{"formula": "In2TaVO8", "sg": "Amm2", "xc": "PBE", "remark": "doubtful", "hole effective mass (harmonic mean over directions) [m_0]": 2.485}
{"formula": "Cd2 S1 Te1", "sg": "P4̄m2, tetragonal", "xc": "PBEsol", "hole effective mass (harmonic mean over directions) [m_0]": 0.127}
{"formula": "aluminum chloride", "sg": "C2/m, monoclinic", "case": "ultrathin sheet, 3 layers thick", "xc": "PBE+D3(BJ)", "hole effective mass (harmonic mean over directions) [m_0]": 1.860}
{"formula": "Ga1 In1 S1 Se1", "sg": "R3m, rhombohedral", "xc": "PBE+D3(BJ)", "hole effective mass (harmonic mean over directions) [m_0]": 0.231}
{"formula": "Bi1 Sb1 Se1 Te2", "sg": "R3m, rhombohedral", "xc": "r²SCAN+rVV10", "hole effective mass (harmonic mean over directions) [m_0]": 0.069}
{"formula": "In2 S1 Se1", "sg": "Pmn2₁, orthorhombic", "xc": "PBEsol", "hole effective mass (harmonic mean over directions) [m_0]": 0.617}
{"formula": "Bi2 I2 S1 Se1", "sg": "Pmc2₁, orthorhombic", "xc": "r²SCAN", "hole effective mass (harmonic mean over directions) [m_0]": 1.546}
{"formula": "Ge1 Hf5 N8", "sg": "R3̄m, rhombohedral", "xc": "PBE", "hole effective mass (harmonic mean over directions) [m_0]": 0.631, "energy of mixing ΔE_mix (reference states: Ge₃N₄ and Hf₃N₄, both in space group Fd3̄m) [meV/atom]": 102.2}